Bi(0001) coating on YVO<sub>4</sub>(100) by r2SCAN+rVV10 with HSE06 band edges => Schottky barrier to the conduction band 0.33 eV
amorphous La<sub>2</sub>Sr<sub>2</sub>O<sub>5</sub>/4H-SiC interface by dielectric-dependent PBE0 (remark: a learned potential made the glass) => computed E<sub>g</sub> of the dielectric 4.543 eV
LaC<sub>2</sub>/GaN(000-1) interface by r2SCAN with HSE06 band edges (remark: this method failed its lab check) => Schottky barrier to the conduction band 0.47 eV, Schottky barrier to the valence band 2.68 eV
cubic ZrO<sub>2</sub>(110) grown on monoclinic BiO<sub>2</sub>(100) by r2SCAN+rVV10 => W<sub>sep</sub> 1.25 J/m², minimum atom–atom distance between film and substrate 2.07 Å, interfacial dipole 0.38 eV
Fddd Sc2Te3(001) on Amm2 BaTiO3(010) by r2SCAN+rVV10 with HSE06 band edges => valence band lineup (film measured from the substrate) 3.09 eV, conduction band lineup (film measured from the substrate) -0.09 eV
fcc Ag(110) grown on monoclinic SrGa<sub>4</sub>O<sub>7</sub>(110) by r2SCAN+rVV10 (remark: this method failed a lab check: work of separation) => W<sub>sep</sub> 1.25 J/m²
cubic SiC<sub>2</sub>N<sub>4</sub>(100)/scheelite-type ZrGeO<sub>4</sub>(001) interface by r2SCAN+rVV10 with HSE06 band edges => valence band lineup (film measured from the substrate) 1.21 eV, conduction band lineup (film measured from the substrate) 0.95 eV
TiAl(101) coating on CaZrO<sub>3</sub>(001) by r2SCAN+rVV10 => interlayer distance at the interface 1.31 Å
L10 MnPt(001) grown on monoclinic Ba<sub>2</sub>ZnO<sub>3</sub>(001) by r2SCAN+rVV10 => minimum atom–atom distance between film and substrate 2.12 Å, interfacial dipole 2.05 eV
hexagonal BeO(11-20) grown on orthorhombic Ba<sub>5</sub>Sb<sub>4</sub>(001) by r2SCAN+rVV10 => W<sub>sep</sub> 0.40 J/m², minimum atom–atom distance between film and substrate 2.80 Å, interfacial dipole 0.38 eV
RhSi/Si(110) interface, with Mg segregated at the interface by DFT (r2SCAN) => interfacial energy 0.97 J/m²
ZrS<sub>3</sub>/InSe bilayer by r2SCAN+rVV10 with HSE06 band edges => conduction band lineup (top layer measured from the bottom layer) -0.508 eV
R-3m Bi(0001) on P-3m1 PtS2(0001) by r2SCAN+rVV10 (remark: this method failed a lab check: work of separation) => W<sub>sep</sub> 0.37 J/m²
W(110) coating on LaScO<sub>3</sub>(001) by r2SCAN+rVV10 (remark: this method failed a lab check: a work of adhesion's change between two substrates) => W<sub>sep</sub> 2.01 J/m², work of adhesion W<sub>ad</sub> (at most 2γ_metal) 2.01 J/m², equilibrium wetting angle θ<sub>eq</sub> 119 °
γ′-Cu<sub>3</sub>Al(100) contact to SiO<sub>2</sub>(101) [I-42d] by r2SCAN+rVV10 with HSE06 band edges (remark: this method failed a lab check: a barrier's change between two metals on one substrate) => Schottky barrier to the conduction band 3.08 eV, Schottky barrier to the valence band 4.75 eV
Pm-3m SmRh(110) on Fm-3m GeTe(110) by r2SCAN+rVV10 (remark: this method failed a lab check: work of separation) => W<sub>sep</sub> 1.97 J/m²